First-principles data

α-cristobalite SiO₂(101) with single silanols (one OH per surface Si) at 4.9 per nm², reaction O-AlCl2* + H2O + H2O → O-AlCl(OH)* + HCl + H2O (co-reactant's ligand exchange; following O-H* + AlCl3 → O-AlCl2* + HCl; the grafted Al is bonded to one O and one OH of the surface), 1.63 nm² slab cell; HSE06-D3(BJ)//r2SCAN+rVV10 (remark: not checked against measurements); joint adsorption energy of the two molecules in the pre-reaction state, bound if negative: -1.63 eV; net reaction energy including product desorption, from separated reactants to separated products: 0.19 eV; energy change from separated reactants to products still adsorbed on the surface: -0.63 eV; E_des (both gaseous products together): 0.82 eV
Si(100)-(2×1), with one H on each dimer atom, etch step (*Si)2(*SiH)SiH + H2O(g) + H2O(g) → (*Si)2(*SiH)Si(OH) + H2(g) + H2O(g) (H2O replacing H, with a second H2O as the proton's relay), 1.18 nm² cell; ωB97M-V//r2SCAN+rVV10 with a CCSD(T) cluster correction (remark: not checked against measurements); ΔEco-ads of the two molecules prior to reaction (negative means binding): -0.65 eV; reaction energy ΔE = E(separated products) − E(separated reactants): -0.52 eV; reaction energy with products still adsorbed, relative to the separated reactants: -1.02 eV; combined desorption energy of the two gas-phase products: 0.50 eV
NH₂/NH-terminated β-Si₃N₄(0001) (6.0 NH₂/nm², 6.0 NH/nm²), etch step (*N)2(*NH)Sn(NH2) + HF(g) + H2O(g) → (*N)2(*NH)SnF + H2O(g) + NH3(g) (HF replacing NH2, with H2O as the proton's relay; Sn in place of the reacting Si atom), periodic slab with a lateral area of 1.50 nm²; rev-vdW-DF2//r2SCAN+rVV10 (remark: not checked against measurements); pre-reaction coadsorption energy of the two molecules (negative values indicate binding): -1.33 eV; reaction energy ΔEr (free reactants → free products): -0.63 eV; relative energy of the adsorbed product state (separated reactants = 0): -1.48 eV; E_des (both gaseous products together): 0.86 eV
Ge(100)-2×1 with the dangling bond of every dimer atom saturated by one H, etch step (*Ge)2(*GeH)GeH + HF(g) + H2O(g) → (*Ge)2GeHF + *GeH2 + H2O(g) (HF breaking the Ge-Ge dimer bond, with H2O as the proton's relay), periodic slab with a lateral area of 1.28 nm²; RPBE//r2SCAN+rVV10 (remark: not checked against measurements); pre-reaction coadsorption energy of the two molecules (negative values indicate binding): -0.22 eV; reaction energy ΔEr (free reactants → free products): 0.00 eV; relative energy of the adsorbed product state (separated reactants = 0): 0.00 eV; desorption energy E_des of the volatile product: 0.00 eV
a-HfO₂ with an areal fluorine density of 6.7×10¹⁴ cm⁻², etch step *HfF5 + *O + HF(g) + H2O(g) → *HfF5-F + *O-H + H2O(g) (HF splitting its H-F bond over HfF5 and O, with H2O as the proton's relay), at a site where one Hf atom starts bonded to F at 1.89, F at 2.06, F at 2.09, F at 2.15, F at 2.16, O at 1.96 Å, 1.19 nm² cell; HSE06-D3(BJ)//r2SCAN+rVV10 (remark: not checked against measurements; one patch of a glass that a learned potential made; one site of one small amorphous model; the surface is metastable, as it has a lower form); ΔEco-ads of the two molecules prior to reaction (negative means binding): -1.84 eV; reaction energy ΔE = E(separated products) − E(separated reactants): -0.41 eV; energy of reaction at the most favorable site found, from isolated reactants to desorbed products: -0.72 eV; reaction energy with products still adsorbed, relative to the separated reactants: -1.39 eV
(OH + H)/Si₀.₅Ge₀.₅(100) (one Si–OH and one Ge–H per dimer, alternate sides of the row), etch step (*Ge)(*GeH)(*Si)Si(OH) + H2O(g) + H2O(g) → (*Ge)(*Si)Si(OH)2 + *GeH2 + H2O(g) (H2O breaking the Si-Ge dimer bond, with a second H2O as the proton's relay), scission of the 2.46 Å bond at the Si center initially coordinated by one O (1.66 Å), one Si (2.36 Å) and two Ge (2.40, 2.46 Å), 1.22 nm² cell; RPBE//r2SCAN+rVV10 (remark: not checked against measurements; one random arrangement of the alloy); pre-reaction coadsorption energy of the two molecules (negative values indicate binding): -0.52 eV; reaction energy ΔEr (free reactants → free products): -0.40 eV; relative energy of the adsorbed product state (separated reactants = 0): -0.66 eV; desorption energy E_des of the volatile product: 0.26 eV